Simulation summary

reaction MoHCp(CO)3* → MoHCp(CO)2* + CO* on Mo(110) precovered with 1.7 (Cp) per nm², lateral cell area: 1.75 nm² by r2SCAN+rVV10//rev-vdW-DF2 (remark: the same calculation in rev-vdW-DF2 missed its lab check on clean surfaces' barriers; an earlier saddle may be higher; the clean surface's value is doubtful) -> energy of the transition state less that on the clean surface, both relative to the gas -0.19 eV
reaction Ir(EtCp)(cod)* → Ir(cyclo[C(CHCH3)CHCHCHCH])(cod)* + H* on Ir(211) precovered with 7.7 CO per nm², 1.82 nm² cell, cod: 1,5-cyclooctadiene by r2SCAN+rVV10//rev-vdW-DF2 (remark: the same calculation in rev-vdW-DF2 missed its lab check on clean surfaces' barriers; the clean surface was searched harder than the layer; it binds differently on the clean surface) -> energy of the transition state less that on the clean surface, both relative to the gas 2.66 eV
the reaction CH3OH* → CH3O* + H* on Rh(211) precovered with 1.7 (MeCp) per nm², 1.78 nm² cell by rev-vdW-DF2 (remark: this method missed its lab check on clean surfaces' barriers; the layer has a lower arrangement that the search missed; the clean surface's cell may differ in width) -> energy of the transition state less that on the clean surface, both relative to the gas 0.07 eV
the reaction H2* → 2 H* on Si-terminated tetragonal WSi2(112) precovered with 9.6 Cl per nm², 1.24 nm² cell by optB88-vdW//rev-vdW-DF2 (remark: the same calculation in rev-vdW-DF2 missed its lab check on clean surfaces' barriers; the barrier may be far too high, as the path may not begin at the reactant's lowest pose; the saddle has no imaginary mode on a rigid slab; the surface itself rearranges; counts from the reactant's rearranged layer; the search may have missed a lower arrangement of the layer; may include a further rebuilding of the surface; DFT didn't follow the whole path; it binds differently on the clean surface) -> energy of the transition state less that on the clean surface, both relative to the gas 0.00 eV